[DFT-r2SCAN] CrCoP [Pnma, No. 62]: site magnetic moment (max.) = 2.16 Bohr magnetons, Js = 0.00 T, modulus of the electron spin polarization P(EF) = 0.00 %, E(lowest non-FM order) − E(FM) = -90 meV per magnetic atom
[DFT-r2SCAN] CeCo2Si2 [I4/mmm, No. 139]: site magnetic moment (max.) = 0.73 Bohr magnetons, Js = 0.07 T, modulus of the electron spin polarization P(EF) = 12 %
[r2SCAN+U] Tb3Fe5O12 [Ia-3d] (remark: 4f moments left out): site magnetic moment (max.) = 3.98 Bohr magnetons, Js = 0.24 T, E(lowest non-FM order) − E(FM) = -191 meV per magnetic atom [measured: saturation magnetisation 0.019 T (garnet, 300 K)]
[DFT-r2SCAN] GdFe2SiC [Cmcm, No. 63]: site magnetic moment (max.) = 6.96 Bohr magnetons, Js = 0.00 T, modulus of the electron spin polarization P(EF) = 0.00 %, E(lowest non-FM order) − E(FM) = -91 meV per magnetic atom